Simulation summary

* Cd2WC2 [Imm2]: PBE volume 19.3 A^3/atom
* W$_2$Mo$_2$SeS$_7$ [Cm, #8], ε$_{biax}$ = +2% in the (100) plane: PBE calculated direct gap E$_g$,dir 1.062 eV
* Ga$_8$Se$_5$S$_3$ [Cm, #8], ε$_{biax}$ = -3.6% in the (100) plane, all other strains zero: PBE+D3(BJ) calculated E$_g$ 1.35 eV
* ScBi$_2$InO$_6$ [R-3, #148]: MACE-MPA-0 (machine-learned potential) (remark: without LO-TO splitting) ω$_{max}$(Γ) 597 cm-1